Simulation summary

Ga6PAs5 in C2, (100) surface, 6.0 Å film / r²SCAN+SOC / ionization potential: 5.3 eV
V8Ni in I4/mmm, #139 / r2SCAN meta-GGA / bulk modulus: 200 GPa
Mg2Rh5CoB2 in P4/mbm, #127, neutral cobalt vacancy (VCo), 40 atoms per supercell / r2SCAN meta-GGA / density of states within about 0.4 eV of the Fermi level: 0.419 states/eV per atom / spin polarisation near the Fermi level: -16.99 % / net spin moment of the cell: 9.376 μB / largest spin moment on one atom: 2.360 μB
PtAgBi2O6 in R3, #146, neutral nitrogen interstitial (N_i), 30 atoms per supercell / r2SCAN meta-GGA / density of states within about 0.4 eV of the Fermi level: 0.289 states/eV per atom
(100) Hf2ZrNi surface in Pnma, #62, film thickness 8.8 Å / WC / work function: 3.1 eV
MgC2 in P42/mnm, (100) surface, 15.7 Å film / HSE06 hybrid DFT / surface energy: 1.1 J/m²
CoB2O4 in C2/c, #15 / TM (remark: not the ground state; doubtful: it includes the strain energy of another functional's geometry) / formation energy: -2.0 eV per atom
Ti5TaCo6, (010) thin film, parent-cubic {110} orientation, thickness of about 12 Å, with replacement of the outermost cobalt by platinum / GGA-PBEsol (remark: doubtful) / net magnetic moment: 0.0 μB per atom
(010) La3Pt2NiZnSn2 surface in Amm2, #38, film thickness 12.9 Å / HSE06 hybrid DFT / work function: 2.6 eV
(001) Ca2NF surface in Fd-3m, #227, film thickness 12.3 Å / HSE06 hybrid DFT / surface energy: 0.6 J/m²
RbMgCl3 in Pm-3m, #221, lead dopant on a magnesium site (PbMg), substitution level 1/7 / HSE06 hybrid DFT / theoretical widest gap near the Fermi level: 5.543 eV / theoretical gap between filled and empty levels: 5.543 eV
(100) Cs2MgI4 surface in I4/mmm, #139, film thickness 14.5 Å / MS2 / ionization potential: 5.3 eV